[optB86b-vdW on r²SCAN geometries] Ta4N3 [I4/mmm], Cr on Ta's site, vacancy-ordered rock-salt structure, the lowest of the inequivalent sites (remark: not checked against measurements): Cr impurity formation energy, referenced to bulk Cr and bulk Ta = 1.26 eV
[r²SCAN+rVV10 on rescaled r²SCAN geometries] orthorhombic molybdenum mononitride (MoN) [Pnma], phosphorus trapped by the nitrogen vacancy, P coordination: 6 Mo + 6 N, vacancy E_f included, P ref.: PH3 with H2 evolved, N ref.: pure element (remark: not checked against measurements; the defect's cell may have distorted, which slightly raises its energy): solution energy without ZPE correction = 2.32 eV, ZPE-corrected solution energy (ZPE from r2SCAN) = 2.17 eV
[PBEsol on r²SCAN geometries] Mo3Al [Pm-3n], Ca on Mo's site (remark: not checked against measurements): Ca impurity formation energy, referenced to bulk Ca and bulk Mo = 3.23 eV
[PBEsol on rescaled r²SCAN geometries] hexagonal tungsten carbide (WC) [P-6m2], point defect N_i, most stable site: N substituting for C with the C atom pushed out, N with 1 C neighbours, C atoms relaxed off their lattice sites, NH3 as N source, H2 released (remark: not checked against measurements): solution energy without ZPE correction = 4.96 eV, ZPE-corrected solution energy (ZPE from r2SCAN) = 4.61 eV